{"compound": "gaseous Ni(CH3S)Cp", "method": "ωB97M-V//ωB97X-D3(BJ)", "remark": "the singlet is spin-contaminated, so the true gap may be twice this", "singlet–triplet gap (ES − ET) [kJ/mol]": 41.2}
{"compound": "gaseous Ni(NH2)2", "method": "PBE0-D3(BJ)//ωB97X-D3(BJ)", "remark": "the singlet is spin-contaminated, so the true gap may be twice this", "singlet–triplet gap (ES − ET) [kJ/mol]": 29.8}
{"compound": "gaseous Mo(SiF2I)I3", "method": "r2SCAN-D4//ωB97X-D3(BJ)", "remark": "the singlet is spin-contaminated, so the true gap may be twice this", "singlet–triplet gap (ES − ET) [kJ/mol]": 63.4}
{"compound": "gaseous Ni(CH3N(CH3)NH)Cl", "method": "PW6B95-D3(BJ)//ωB97X-D3(BJ)", "remark": "a ground state's spin is unsure", "singlet–triplet gap (ES − ET) [kJ/mol]": -0.7}